orthorhombic WMoSi6C8 (Amm2)
functional: MACE-MPA-0 (machine-learned potential)
polycrystalline transverse sound velocity: 4.337 km/s
elastic-constant Debye temperature T_D: 639.8 K

orthorhombic CrAsTe (Pca2_1)
functional: PBEsol
polycrystalline transverse sound velocity: 2.761 km/s
elastic-constant Debye temperature T_D: 332.8 K

Sc4Ta2BC3 (P1)
functional: PET-OMat-S (machine-learned potential)
polycrystalline transverse sound velocity: 3.666 km/s
elastic-constant Debye temperature T_D: 487.7 K

orthorhombic Co4La2SiGeN2 (Amm2)
functional: MACE-MPA-0 (machine-learned potential)
polycrystalline transverse sound velocity: 2.822 km/s
elastic-constant Debye temperature T_D: 389.4 K